Calculated properties

SiH₃Cl precursor or reactant on an unpassivated cubic TaN (100) surface, distorted (molecular adsorbate, areal density 0.65 nm⁻²) was studied in r2SCAN+rVV10 (remark: partly dissociated, with a bond stretched by over 18%; distant slab atoms move, so it may depend on the cell's size; the thin slab distorts; the surface is metastable, as it has a lower form; at best metastable, as a reacted form is lower in r2SCAN+rVV10), where its shortest bond from adsorbate Si to surface Ta equals 2.66 Å, its shortest bond from adsorbate H to surface Ta equals 1.89 Å, its shortest bond from adsorbate Si to surface N equals 1.98 Å, its maximum adsorption-induced Si–H bond length change equals 0.266 Å and its maximum adsorption-induced Si–Cl bond length change equals 0.074 Å.
SiI2CH3 adsorbed on Si-terminated TaSi2(10-12) was studied in rev-vdW-DF2, where its shortest Si–Ta bond length between adsorbate and surface equals 2.58 Å, its shortest I–Ta bond length between adsorbate and surface equals 3.14 Å, its d(C–H) in the adsorbate equals 1.10 Å, its d(C–Si) in the adsorbate equals 1.89 Å and its longest Si-I bond length in the adsorbate equals 2.69 Å.